First-principles data

Bi8O8Te3Se in C2/m, No. 12
functional: SevenNet-l3i5 (machine-learned potential)
transverse speed of sound in a polycrystal: 1.631 km/s
elastic Debye temperature: 199.6 K

MgZnHf4N6I2 in I4/mmm
functional: DFT-PBEsol
transverse speed of sound in a polycrystal: 2.585 km/s
elastic Debye temperature: 350.4 K

Cd2AlGa3S8 in C2, No. 5
functional: SevenNet-0 (machine-learned potential)
transverse speed of sound in a polycrystal: 2.300 km/s
elastic Debye temperature: 265.7 K

InGaSc6N8 in Fmm2, No. 42
functional: PET-MAD-S 1.6 (machine-learned potential)
transverse speed of sound in a polycrystal: 3.986 km/s
elastic Debye temperature: 561.0 K

Co3NiPtCu3Al8 in Pmm2, No. 25
functional: MACE-MPA-0 (machine-learned potential)
transverse speed of sound in a polycrystal: 2.939 km/s
elastic Debye temperature: 422.8 K

Cs4Sn3PbI12 in Pm, No. 6
functional: PET-OMat-S (machine-learned potential)
transverse speed of sound in a polycrystal: 1.000 km/s
elastic Debye temperature: 91.64 K

PdPt5ZnAl in I212121, No. 24
functional: PET-OMat-S (machine-learned potential)
transverse speed of sound in a polycrystal: 1.936 km/s
elastic Debye temperature: 262.8 K

CuAgAl2S4 in I-4
functional: DFT (LDA)
transverse speed of sound in a polycrystal: 2.656 km/s
elastic Debye temperature: 333.4 K

Ba2SrSi6N2O12 in P3, No. 143
functional: MACE-MPA-0+D3(BJ) (machine-learned potential)
transverse speed of sound in a polycrystal: 3.271 km/s
elastic Debye temperature: 454.0 K

Ti2NbVO8 in P1
functional: PET-OMat-S (machine-learned potential)
transverse speed of sound in a polycrystal: 4.268 km/s
elastic Debye temperature: 631.4 K

Cs3RbGa4S8 in C2, No. 5
functional: PET-OMat-S (machine-learned potential)
transverse speed of sound in a polycrystal: 1.355 km/s
elastic Debye temperature: 141.3 K

Lu2CoRu5B4 in Cmmm, No. 65
functional: MACE-MPA-0 (machine-learned potential)
transverse speed of sound in a polycrystal: 2.946 km/s
elastic Debye temperature: 419.8 K

Cd4SeS2Te in Pm, No. 6
functional: PET-OMat-S (machine-learned potential)
transverse speed of sound in a polycrystal: 1.650 km/s
elastic Debye temperature: 179.0 K

PbSbAsO6 in P312
functional: SevenNet-0 (machine-learned potential)
transverse speed of sound in a polycrystal: 2.534 km/s
elastic Debye temperature: 347.6 K

InGa3PBi2Sb in Cm
functional: PET-OMAD-S (machine-learned potential)
transverse speed of sound in a polycrystal: 1.793 km/s
elastic Debye temperature: 194.2 K

B2Nb2SO7 in Cm, No. 8
functional: MACE-MPA-0 (machine-learned potential)
transverse speed of sound in a polycrystal: 3.759 km/s
elastic Debye temperature: 563.4 K

Al4BP5 in Cm, No. 8
functional: SevenNet-0 (machine-learned potential)
transverse speed of sound in a polycrystal: 3.918 km/s
elastic Debye temperature: 492.1 K

La3Al2GaO9 in P-3m1, No. 164
functional: SevenNet-l3i5 (machine-learned potential)
transverse speed of sound in a polycrystal: 3.998 km/s
elastic Debye temperature: 588.7 K

Ba4SeS3 in Pm-3m
functional: PET-OMat-S (machine-learned potential)
transverse speed of sound in a polycrystal: 2.314 km/s
elastic Debye temperature: 234.9 K

In2AlGaP4 in Cm
functional: DFT-PBE
transverse speed of sound in a polycrystal: 3.126 km/s
elastic Debye temperature: 361.4 K

BaPbSO5 in Cm
functional: SevenNet-l3i5 (machine-learned potential)
transverse speed of sound in a polycrystal: 1.537 km/s
elastic Debye temperature: 196.5 K

Cu3Rh in Pm-3m
functional: PET-MAD-S 1.6 (machine-learned potential)
transverse speed of sound in a polycrystal: 2.419 km/s
elastic Debye temperature: 350.8 K

K4Mg4SbAs3 in I4mm
functional: DFT-PBEsol
transverse speed of sound in a polycrystal: 2.433 km/s
elastic Debye temperature: 265.2 K

Cs2BrCl in Fm-3m, No. 225
functional: DFT-r2SCAN
transverse speed of sound in a polycrystal: 1.501 km/s
elastic Debye temperature: 147.8 K